{"compound": "ZnGa2ON2", "space_group": "Cmc21", "method": "HSE06 hybrid DFT", "theoretical E_gap [eV]": 2.86}